Crystal, Space group, Theory, Remark, Result
orthorhombic KNaVNbO6, Pmmm, SevenNet-l3i5 (machine-learned potential), without LO-TO splitting, highest optical phonon frequency at Γ 821 cm^-1
tetragonal KYHf2O6, P4/mmm, DFT-PBE, -, formation enthalpy -3.20 eV/atom